Calculated properties

| crystal | space group | system | functional | remark | result |
|---|---|---|---|---|---|
| CdHg2Te3 | Pm | zinc-on-cadmium substitution (site 1 of 2), 1/4 substitution | r2SCAN+SOC | doubtful: it includes the strain energy of another functional's geometry | substitution energy E_sub 0.1 eV |
| AcLa2O4I | P4/mmm | - | HSE06 | - | atomic volume 22 Å3/atom |
| ordered In0.4Al0.6P | I-4m2 | tin-on-phosphorus substitution (next to 4 In), 1/25 substitution | LDA | - | calculated largest energy gap near the Fermi level 0.940 eV; calculated ε(lowest unoccupied) − ε(highest occupied) 0.000 eV |
| MgCd2Zn3Te6 | Pm | mercury-on-zinc substitution (site 3 of 3), 1/12 substitution | SG4 | - | substitution energy E_sub 0.4 eV |
| Cr3CN | Cmcm | - | r2SCAN | - | DOS within ~0.2 eV of E_F 0.890 states/eV per atom |
| BaW4O12 | Im-3m | Mo substituting for W, 1 in 8 | PET-OMAD-S (machine-learned potential) | - | substitution energy E_sub 0.7 eV |
| hexagonal LiO | P63/mmc | Ti substituting for Li (site 2 of 2), 1 in 16 | HSE06 | doubtful: it includes the strain energy of another functional's geometry | substitution energy E_sub -5.0 eV |
| Co2ZrGe2 | I4/mmm | (100) surface, 3.8 Å film | r2SCAN+rVV10 | - | DOS within ~0.2 eV of E_F 0.782 states/eV per atom |
| InAl2As3 | Cc | (010) surface, 18.5 Å film | optB86b-vdW | - | ionization energy 5.3 eV |
| AuSn3Te4 | R3m | neutral antisite tellurium on the gold sublattice, calculated in a cell of 32 atoms | LDA | - | DOS within ~0.4 eV of E_F 0.316 states/eV per atom |
| Ta2AlC MAX phase | - | neutral aluminum monovacancy, calculated in a cell of 32 atoms | LDA | - | DOS within ~0.4 eV of E_F 0.399 states/eV per atom |
| PtPd3Bi8 | R-3 | neutral Bi interstitial, 24-atom cell | r2SCAN | doubtful: the cells may differ in a second way, such as a distortion that only some of them made, so their differences needn't come from the stated change | DOS within ~0.4 eV of E_F 0.457 states/eV per atom |
| Ag2Ga2Te3Se | Fmm2 | - | N12 | - | DOS within ~0.4 eV of E_F 0.131 states/eV per atom; mixing enthalpy with respect to P-4m2 AgGaTe2 and P-4m2 AgGaSe2 8.437 meV atom⁻¹ |
| ordered Ga0.625Al0.375Sb | Cmm2 | arsenic-on-antimony substitution (next to 3 Al and 1 Ga), 1/16 substitution | SCAN+rVV10 | - | calculated largest energy gap near the Fermi level 0.459 eV; calculated ε(lowest unoccupied) − ε(highest occupied) 0.459 eV |
| NpSe3 | P21/m | isolated sheet, 2 layers thick | rVV10+SOC | - | electron work function 5.4 eV |
| CdHg3S2SeTe | Amm2 | - | r2SCAN0 | doubtful: it includes the strain energy of another functional's geometry | mixing enthalpy with respect to Amm2 Cd4S2SeTe and Amm2 Hg4S2SeTe 15.22 meV atom⁻¹ |